DFT results

formula	case	theory	average P–Ga bond length over 3 bonds to the defect P [Å]
alpha-GaN	Fe_Ga-P_N pair, charge state 0, C_3v symmetry	RPBE at r2SCAN's lattice	2.217